Task: estimate the rev-vdW-DF2 result for the W(CO)₃/W(110) adsorption system.
Answer: nearest-neighbour distance from adsorbate W to surface W 2.53 Å, nearest surface W distance from adsorbate C 2.15 Å, nearest surface W distance from adsorbate O 2.04 Å, longest W-C bond length in the adsorbate 2.13 Å and longest C-O bond length in the adsorbate 1.39 Å